| crystal | space group | theory | result |
|---|---|---|---|
| lanthanum silver aluminum telluride La2AgAlTe5 | Cmc2_1 | r2SCAN+rVV10 | minimum aluminum–tellurium bond distance d_min 2.60 angstrom; minimum silver–tellurium bond distance d_min 2.80 angstrom; minimum lanthanum–tellurium bond distance d_min 3.18 angstrom |
| ThBiSb | P4/nmm | r2SCAN+rVV10 | Bi–Bi nearest-neighbor distance 3.16 angstrom; minimum thorium–antimony bond distance d_min 3.23 angstrom |
| InGe6Te8 | R-3 | r2SCAN+rVV10 | minimum germanium–tellurium bond distance d_min 2.68 angstrom; minimum indium–tellurium bond distance d_min 2.98 angstrom |
| CmTc2O8 | P-3m1 | r2SCAN+rVV10 | minimum technetium–oxygen bond distance d_min 1.70 angstrom; d_NN(Cm–O) 2.32 angstrom |
| C19H9F6O3P | R-3c | r2SCAN+rVV10 | minimum carbon–hydrogen bond distance d_min 1.08 angstrom; minimum carbon–oxygen bond distance d_min 1.37 angstrom; C–C nearest-neighbor distance 1.38 angstrom; minimum phosphorus–fluorine bond distance d_min 1.62 angstrom |
| Rh2ZnAl intermetallic | Fm-3m | r²SCAN | minimum rhodium–aluminum bond distance d_min 2.58 angstrom; minimum rhodium–zinc bond distance d_min 2.58 angstrom |
| CuTlBr2F | P4/mmm | r²SCAN | minimum copper–fluorine bond distance d_min 1.93 angstrom; minimum copper–bromine bond distance d_min 2.68 angstrom; minimum thallium–bromine bond distance d_min 3.30 angstrom |
| VCu2 intermetallic | P6/mmm | r²SCAN | Cu–Cu nearest-neighbor distance 2.40 angstrom; V–V nearest-neighbor distance 2.43 angstrom |